Computed values

Task: estimate the optB88-vdW result for LaPt4Pd in #187.
Answer: average DOS within approximately ±0.2 eV of the Fermi level 0.759 states/eV per atom

Task: estimate the r²SCAN+rVV10 result for YVIr2Al in #119.
Answer: average DOS within approximately ±0.2 eV of the Fermi level 1.082 states/eV per atom

Task: estimate the LAK result for WPtCu in P4/nmm.
Answer: average DOS within approximately ±0.2 eV of the Fermi level 0.417 states/eV per atom

Task: estimate the optB88-vdW result for HfZrLiZn in #99.
Answer: average DOS within approximately ±0.2 eV of the Fermi level 0.949 states/eV per atom and mean magnitude of the group velocity on the Fermi surface 2.502 10⁵ m/s

Task: estimate the rVV10 result for SrCu2Sn2 in #12.
Answer: average DOS within approximately ±0.2 eV of the Fermi level 0.412 states/eV per atom

Q: What does DFT-LDA give for CrMo4 in #166?
A: The average DOS within approximately ±0.2 eV of the Fermi level is 0.681 states/eV per atom.

Task: estimate the HSE06 hybrid DFT result for Nb2Ni2GeSi in #99.
Answer: average DOS within approximately ±0.2 eV of the Fermi level 0.626 states/eV per atom

Q: What does r2SCAN meta-GGA give for AgAuO2 in #47?
A: The average DOS within approximately ±0.2 eV of the Fermi level is 0.212 states/eV per atom and the mean magnitude of the group velocity on the Fermi surface is 3.017 10⁵ m/s.

Task: estimate the MS2 result for TaSiCSn in #160.
Answer: average DOS within approximately ±0.2 eV of the Fermi level 0.728 states/eV per atom and mean magnitude of the group velocity on the Fermi surface 3.310 10⁵ m/s

Q: What does optPBE-vdW give for TaNb3AsBi3 in #25 (uniaxial strain ∥ [010]: -1.2%)?
A: The average DOS within approximately ±0.2 eV of the Fermi level is 0.309 states/eV per atom, the E_strain is 0.952 meV atom⁻¹ and the uniaxial stress (tension positive) is -1.097 GPa.

Q: What does r²SCAN+SOC give for Cd4SSe2Te in #12?
A: The average DOS within approximately ±0.2 eV of the Fermi level is 0.102 states/eV per atom.

Q: What does DFT (PBEsol) give for Sr6AlFeO2 in #225 (-1.5% [111] uniaxial strain, lateral dimensions fixed)?
A: The average DOS within approximately ±0.2 eV of the Fermi level is 1.097 states/eV per atom, the near-EF spin polarization is -60.51 %, the largest single-site spin moment (m_max) is 2.743 μB, the E_strain is 1.453 meV atom⁻¹ and the uniaxial stress (tension positive) is -1.271 GPa.

Task: estimate the HSE06 hybrid DFT result for NbW2CN2 in Amm2.
Answer: average DOS within approximately ±0.2 eV of the Fermi level 0.316 states/eV per atom

Q: What does HSE06 hybrid DFT give for MoRu2Ni in #187 (P = 1.5 GPa)?
A: The average DOS within approximately ±0.2 eV of the Fermi level is 0.935 states/eV per atom and the mean magnitude of the group velocity on the Fermi surface is 3.767 10⁵ m/s.

Task: estimate the PBEsol+SOC result for W2MnSe4Te2 in P3m1 (remark: not the ground state).
Answer: average DOS within approximately ±0.2 eV of the Fermi level 0.330 states/eV per atom, largest single-site spin moment (m_max) 2.419 μB and max. abs. orbital moment on a single atom 0.114 μB

Task: estimate the r²SCAN+D4 result for Hg2Cu3S5 in #160.
Answer: average DOS within approximately ±0.2 eV of the Fermi level 0.628 states/eV per atom

Q: What does DFT (PBEsol) give for In3TePS in P3m1 (remark: doubtful)?
A: The average DOS within approximately ±0.2 eV of the Fermi level is 0.280 states/eV per atom.

Task: estimate the AM05 result for CuInSb in #129.
Answer: average DOS within approximately ±0.2 eV of the Fermi level 0.406 states/eV per atom

Q: What does HSE06 hybrid DFT give for SrTi2C2 in #139?
A: The average DOS within approximately ±0.2 eV of the Fermi level is 0.297 states/eV per atom, the elastic stiffness constant C11 is 198.5 GPa, the elastic stiffness constant C12 is 53.06 GPa, the elastic stiffness constant C13 is 15.78 GPa, the elastic stiffness constant C33 is 138.3 GPa and the elastic stiffness constant C44 is -1.13 GPa.

Q: What does WC give for NbMo7 in #139?
A: The average DOS within approximately ±0.2 eV of the Fermi level is 0.586 states/eV per atom.

Q: What does DFT (PBEsol) give for WMoPd4 in #123?
A: The average DOS within approximately ±0.2 eV of the Fermi level is 0.747 states/eV per atom, the polycrystalline shear modulus in the Voigt-Reuss-Hill approximation is 107.3 GPa, the polycrystalline Young's modulus (Hill) is 279.8 GPa, the elastic stiffness constant C11 is 435.1 GPa, the elastic stiffness constant C12 is 108.0 GPa and the elastic stiffness constant C13 is 174.8 GPa.

Task: estimate the r²SCAN+D3(BJ) result for AuPd3 in #139.
Answer: average DOS within approximately ±0.2 eV of the Fermi level 1.494 states/eV per atom and mean magnitude of the group velocity on the Fermi surface 2.480 10⁵ m/s

Task: estimate the HSE06 hybrid DFT result for Sc4Sb3S in #65 (at the lattice parameters of Sc4As3S).
Answer: average DOS within approximately ±0.2 eV of the Fermi level 0.239 states/eV per atom

Task: estimate the r2SCAN meta-GGA result for Lu2FeZnO6 in #148.
Answer: average DOS within approximately ±0.2 eV of the Fermi level 0.183 states/eV per atom, near-EF spin polarization 100 % and largest single-site spin moment (m_max) 3.446 μB